SnSi$_{2}$Ge$_{3}$ (I-4m2), +3.6% shear deformation between [100] and [001]; r²SCAN (remark: doubtful: it includes the strain energy of another functional's geometry); energy relative to the unstrained structure: 5.847 meV per atom
bct Sn (I4/mmm), -2.4% uniaxial strain along [100]; WC+SOC; near-Fermi-level density of states (DOS, window half-width ≈ 0.2 eV): 0.553 states/eV per atom; average band velocity magnitude at E$_{F}$: 14.61 10⁵ m/s
B2 MgLi (Pm-3m); GGA-PBE; mass per unit volume: 1.288 g cm⁻³; average nearest-neighbor distance: 2.969 Å; lattice parameter a: 3.428 Å; average distance from the Li site to its 8 nearest neighbors: 2.969 Å
Ag2CO3 (P63/mmc), on the lattice of Na2CO3; GGA-PBE (remark: doubtful); hole effective mass (harmonic mean over directions): 1.486 m₀
ZrTi$_{2}$PdSi$_{4}$ (Pmmm); PET-OMat-S (machine-learned potential); volume: 15 Å³/atom
ZnCr$_{2}$Se$_{4}$ (Fd-3m); GGA-PBE; volume: 21 Å³/atom
Cu$_{2}$H$_{2}$OS (Pm), [010] axis strained uniaxially by -2.4%; GGA-PBE (remark: doubtful); unit-cell parameter c: 4.504 Å
SnSSe (Cc), +1.6% uniaxial strain along [010]; r²SCAN; lattice parameter a: 8.519 Å; cell length b: 8.668 Å; unit-cell parameter c: 6.507 Å; mass per unit volume: 4.104 g cm⁻³; average nearest-neighbor distance: 2.457 Å; shortest bond length from Se to its first coordination sphere: 2.539 Å